Calculated properties

We ran r²SCAN with HSE06 band edges on W incorporated on the Ta sublattice in K1 Na1 O5 Sm1 Ta1 (#129) (remark: 4f levels left out) and found that its (+/0) level relative to the valence band maximum is 3.94 eV, its (+/0) level's depth below the conduction band minimum is 1.13 eV, its (0/-) level relative to the valence band maximum is 4.96 eV and its (0/-) level's depth below the conduction band minimum is 0.12 eV.